Simulation summary

When a 2D sheet of GaTe (bilayer, 180° twist, Te on top of Ga) is calculated with PET-OMat-S+D3(BJ) (machine-learned potential), the interlayer binding energy of the bilayer is 0.291 J/m^2.
We ran PET-OMat-S (machine-learned potential) on trigonal In$_{6}$N$_{2}$P$_{2}$SbAs (P3m1, #156) ((1,1) superlattice) and found that its formation energy is 0.08 eV atom⁻¹.
We ran LDA on a 2D sheet of Ga$_{2}$SeS (remark: doubtful) and found that its electron affinity (EA) is 4.13 eV.
When a 2D sheet of BiSbSe$_{2}$Te (two monolayers in the same orientation, selenium above selenium) is calculated with HSEsol (remark: doubtful), the electron affinity (EA) is 4.69 eV.
We ran PBE+D3(BJ) on a 2D sheet of WS$_{2}$ and found that its electron affinity (EA) is 3.77 eV.
When tetragonal PbSnSTe (P4/mmm, #123) is calculated with LDA, the D$_{calc}$ is 7.125 g/cm³, the ⟨d$_{NN}$⟩ is 3.030 angstrom, the cell length a is 4.321 angstrom, the cell parameter along the c axis is 6.061 angstrom and the average distance from S to its 6 nearest neighbors is 3.047 angstrom.
We ran PBEsol on In2B2N2SbAs (R3m) (2 + 2 superlattice) and found that its D$_{calc}$ is 6.204 g/cm³, its ⟨d$_{NN}$⟩ is 1.859 angstrom, its cell length a is 3.536 angstrom, its cell parameter along the c axis is 70.61 angstrom, its average distance from Sb to its 3 nearest neighbors is 2.257 angstrom and its average distance from As to its 3 nearest neighbors is 2.175 angstrom.
We ran HSE06 on a 2D sheet of MoSeTe and found that its computed bandgap is 1.86 eV.
We ran PBEsol on monoclinic CoPtAl$_{2}$ (P2$_{1}$, #4) and found that its average distance from Pt to its 13 nearest neighbors is 2.719 angstrom.
When V$_{2}$CP MAX phase is calculated with WC (remark: doubtful: it includes the strain energy of another functional's geometry), the formation energy is -0.77 eV atom⁻¹.
When rhombohedral Hf$_{3}$Zr$_{3}$C$_{2}$N$_{2}$ (R32, #155) ((1,1) superlattice) is calculated with LAK (remark: doubtful: it includes the strain energy of another functional's geometry), the formation energy is -1.08 eV atom⁻¹.
We ran PET-OMat-S (machine-learned potential) on tetragonal SnPbSeS (P4/mmm, #123) and found that its volume per atom is 27.5 Å³/atom.
When orthorhombic Co$_{2}$Pt$_{2}$CuNi (Pmn2$_{1}$, #31) ((2,2) superlattice) is calculated with PBEsol (remark: doubtful: the average over energy may be far from the value at the Fermi level itself, and can even change the other way), the electronic density of states near the Fermi level (within about 0.4 eV) is 1.065 states/eV per atom.
We ran PBEsol on InGaAl₂AsP₂Sb (Pm) (1 + 1 superlattice) and found that its formation energy is -0.25 eV atom⁻¹.
When a 2D sheet of ScSbSeTe$_{2}$ (two monolayers in the same orientation, tellurium above tellurium) is calculated with vdW-DF2 (remark: doubtful: the smearing may have much effect on the result), the computed min. direct gap is 0.253 eV.
When Cd3ZnS2TeSe (Pm) (2 + 2 superlattice) is calculated with PBE (remark: doubtful: the gap is so narrow that the bands may be crossed or inverted), the computed bandgap is 0.03 eV.